DFT results

With transition-state theory on optB88-vdW//r2SCAN+rVV10, we obtain for the reaction BCl3 → BCl2* + Cl* (opening one of the surface's Si-O bonds) on dehydrated surface of amorphous SiO$_2$ bearing strained, exposed Si centers and 1.4 free OH groups per square nanometer (in-plane cell area 1.45 nm², pressure of the gas 10 Pa) (remark: r2SCAN+rVV10 missed its lab check on sticking probabilities; one patch of a glass that a learned potential made; the product can fall back, so it assumes a further step that takes 1 s; the slab has a lower form) a log10 of the net rate per site in s⁻¹, ignoring competing reactions (150 °C) of 3.8, a log10 of the net rate per site in s⁻¹, ignoring competing reactions (250 °C) of 3.2, a log10 of the net rate per site in s⁻¹, ignoring competing reactions (350 °C) of 1.5 and a log10 of the net rate per site in s⁻¹, ignoring competing reactions (450 °C) of -0.4. With transition-state theory on optB88-vdW//r2SCAN+rVV10, we obtain for the reaction RuO4 → RuO4* (in which the surface's Si-N bond parts) at a full inhibitor layer of butanoic acid (bound by nPrCOOH + NH2* → C4H7O2* + NH3; 4.3 per nm²), less one molecule per cell, on a-Si$_3$N$_4$ surface bearing 4.3 NH$_2$ groups and 4.3 NH groups per nm² (in-plane cell area 1.16 nm², pressure of the gas 10 Pa) (remark: not checked against measurements; from a constrained structure, not a true saddle; its edge-sharing tetrahedra may be unusually reactive; one patch of a glass that a learned potential made; other bonds change too; the final products' energy is unknown; the slab has a lower form; with estimated vibrations) a log10 of the net rate per site in s⁻¹, ignoring competing reactions (150 °C) of -48.6, a log10 of the net rate per site in s⁻¹, ignoring competing reactions (250 °C) of -39.2 and a log10 of the net rate per site in s⁻¹, ignoring competing reactions (350 °C) of -32.7. Calculations on the reaction BuSH → SH* + C4H9* (BuSH = butanethiol) on ruthenium (0001) with 100% of its fcc hollows filled by adsorbed H (in-plane cell area 1.01 nm², pressure of the gas 10 Pa) with transition-state theory on r2SCAN+rVV10 (remark: this method missed its lab check on sticking probabilities; the product can fall back, so it assumes a further step that takes 1 s; with estimated vibrations) yield a log10 of the net rate per site in s⁻¹, ignoring competing reactions (150 °C) of -13.9, a log10 of the net rate per site in s⁻¹, ignoring competing reactions (250 °C) of -13.9, a log10 of the net rate per site in s⁻¹, ignoring competing reactions (350 °C) of -13.8 and a log10 of the net rate per site in s⁻¹, ignoring competing reactions (450 °C) of -13.8. Calculations on the reaction C4H7O* + H2 → butanal + H* at a full inhibitor layer of butanal (bound by butanal → C4H7O* + ½ H2; 4.0 per nm²) on bare tungsten(110) (in-plane cell area 1.48 nm², pressure of the gas 10 Pa) with transition-state theory on r2SCAN+rVV10 (remark: this method missed its lab check on layers' densities and losses; a lower path may exist; the loss may only thin the layer; the saddle may be that of another motion) yield a log10 of the net rate per site in s⁻¹, ignoring competing reactions (150 °C) of -13.0, a log10 of the net rate per site in s⁻¹, ignoring competing reactions (250 °C) of -8.1, a log10 of the net rate per site in s⁻¹, ignoring competing reactions (350 °C) of -6.3 and a log10 of the net rate per site in s⁻¹, ignoring competing reactions (450 °C) of -5.0. With transition-state theory on ωB97M-V//r2SCAN+rVV10, we obtain for the reaction [C4H4N]* + HfCl4 → Cl* + [C4H4N]HfCl3 at a full inhibitor layer of pyrrole (bound by pyrrole + OH* → C4H4N* + H2O; 3.3 per nm²) on amorphous HfO2 with 6.7 OH per nm² (1.19 nm² cell, gas at 10 Pa) (remark: not checked against measurements; from a constrained structure, not a true saddle; in the adsorbed product the ligand only bridges to the surface; one patch of a glass that a learned potential made; other bonds change too; the products lie above the transition state; with estimated vibrations) a log10 of the net rate per site in s⁻¹, ignoring competing reactions (150 °C) of 4.2, a log10 of the net rate per site in s⁻¹, ignoring competing reactions (250 °C) of 4.0 and a log10 of the net rate per site in s⁻¹, ignoring competing reactions (350 °C) of 3.6. With transition-state theory on HSE06-D3(BJ)//r2SCAN+rVV10, we obtain for the reaction [C2H5O]* + Mo(CO)6 → [C2H5O]Mo(CO)5* + CO at a full inhibitor layer of ethanol (bound by EtOH + OH* → C2H5O* + H2O; 5.4 per nm²) on a-Al$_2$O$_3$ slab with 7.2 surface OH per nm² (in-plane cell area 1.11 nm², pressure of the gas 10 Pa) (remark: not checked against measurements; one patch of a glass that a learned potential made; the slab has a lower form; with estimated vibrations) a log10 of the net rate per site in s⁻¹, ignoring competing reactions (150 °C) of -15.9, a log10 of the net rate per site in s⁻¹, ignoring competing reactions (250 °C) of -12.9 and a log10 of the net rate per site in s⁻¹, ignoring competing reactions (350 °C) of -10.8.